| formula | symmetry | method | MAE per unit volume [MJ/m³] | anisotropy energy E_ani [meV per magnetic atom] |
|---|---|---|---|---|
| MnCoPtZn | F-43m, No. 216 | r2SCAN + SOC | 1.44 | 0.24 |
| Mn2Al | I4/mmm, No. 139 | r2SCAN + SOC | 1.00 | 0.13 |